orthorhombic LaCoAl4 [Pmma, No. 51], (001) face, 13.8 Å slab by LDA => density of states within about 0.2 eV of the Fermi energy 0.437 states/eV per atom
C40 VSi2, (0001) face, 8.5 Å slab by PBEsol => density of states within about 0.2 eV of the Fermi energy 0.670 states/eV per atom, near-EF spin polarization -5.04 %, largest local spin magnetic moment μ_spin 0.833 μB
SbScSeTe2 [R3m], sheet, 2 layers by PBE+D3(BJ) (remark: doubtful) => density of states within about 0.2 eV of the Fermi energy 0.213 states/eV per atom
D019 Fe3Ga [P63/mmc, No. 194] by PBEsol => density of states within about 0.2 eV of the Fermi energy 0.699 states/eV per atom, near-EF spin polarization 3.55 %, largest local spin magnetic moment μ_spin 2.137 μB; vs experiment: Fe3Ga (Fm-3m): ordered moment = 2.18 μB (for Fe, 298 K, site D)
pyrite-type PdSe2, (100) face, 12.6 Å slab by r2SCAN => density of states within about 0.2 eV of the Fermi energy 0.372 states/eV per atom
orthorhombic CoFe [Cmmm, No. 65], (100) face, 9.7 Å slab by PBEsol => density of states within about 0.2 eV of the Fermi energy 1.030 states/eV per atom, near-EF spin polarization -68.73 %, largest local spin magnetic moment μ_spin 2.914 μB
trigonal NiCuAl [P3m1, No. 156], (11-20) face, 5.3 Å slab by PBE => density of states within about 0.2 eV of the Fermi energy 0.577 states/eV per atom
hexagonal TiRh [P-6m2, No. 187], (11-20) face, 7.1 Å slab by PBE => density of states within about 0.2 eV of the Fermi energy 1.497 states/eV per atom
L12 PdCu3 [Pm-3m], (111) surface, 4.3 Å film by PW91 => density of states within about 0.2 eV of the Fermi energy 0.441 states/eV per atom
hexagonal ZrTe [P-6m2, No. 187], (11-20) face, 11.4 Å slab by PBE => density of states within about 0.2 eV of the Fermi energy 0.589 states/eV per atom
tetragonal AuCuAl4 [I422, No. 97] by PBEsol => density of states within about 0.2 eV of the Fermi energy 0.339 states/eV per atom
tetragonal Hf2Au [I4/mmm, No. 139], (001) face, 17.6 Å slab by LDA => density of states within about 0.2 eV of the Fermi energy 1.125 states/eV per atom